According to GGA-PBEsol, the band of the antisymmetric Sn-H stretch of SnH3 bonded to Si (one mode per cell) at the reacting site after the step SnH4(g) → SnH3* + H* (at the two atoms of one dimer (bare Si and bare Si)) on pristine Si(001)(2×1) (2.4 nm² surface cell) (remark: not checked against measurements; the product may have lower forms) has an IR intensity per cell with the field normal to the surface of 3.5 km/mol. At the rev-vdW-DF2 on r2SCAN+rVV10 geometries level, single Na atom on freestanding h-BN monolayer with a 21.8° tilt grain boundary of pentagon-heptagon (5-7) pairs containing N-N bonds (remark: the same calculation in r2SCAN+rVV10 missed its lab check) shows a maximum binding energy over all sites, relative to the free atom (positive = bound) of 0.19 eV, an energy at the penetration transition state, referenced to the free atom of 5.16 eV, a most favourable site energy, adatom on the perfect sheet taken as zero of -0.04 eV and an energy relative to an adatom on the pristine sheet at the transition state for passing through of 5.31 eV.